Computed values

crystal	space group	case	method	remark	in-plane (basal) diffusion activation energy Q at 300 °C for net transport of entire formula units (not tracer diffusion) [eV]	log10[Df.u. (cm² s⁻¹)] for net mass transport, not tracer diffusion, at 100 °C, ⊥ c	log10[Df.u. (cm² s⁻¹)] for net mass transport, not tracer diffusion, at 300 °C, ⊥ c	log10[Df.u. (cm² s⁻¹)] for net mass transport, not tracer diffusion, at 400 °C, ⊥ c	D0,⟂c(formula unit), net transport, not tracer [cm²/s]	ΔV* of the net-transport diffusivity of whole formula units (not tracer), in the basal plane [atomic volumes]
CaAl4	I4/mmm	off-stoichiometric, +0.2 at.% Al	r2SCAN + transition-state theory with r2SCAN vibrations	this method missed its lab check on diffusion in compounds; a lower path may exist	1.84	-31.3	-22.0	-19.7	1e-06	0.93